First-principles data

We ran hybrid DFT (HSE06) on ordered Zr0.25Ti0.75O2 (P-4m2) ((110) in-plane biaxial strain of -2.4%) and found that its calculated smallest valence-to-conduction band gap at the same k-point is 3.656 eV. We ran hybrid DFT (HSE06) on cubic Cs3AlF6 (Fm-3m) (+2% uniaxial strain along [111], other dimensions held) and found that its calculated smallest valence-to-conduction band gap at the same k-point is 8.589 eV. When aluminium orthophosphate (I-4) ((001) in-plane biaxial strain of -0.75%) is calculated with DFT (LDA), the calculated smallest valence-to-conduction band gap at the same k-point is 5.960 eV. We ran GLLB-SC on SrGe6N8 (Imm2) (constrained to the SrSi6N8 lattice) and found that its calculated smallest valence-to-conduction band gap at the same k-point is 5.150 eV.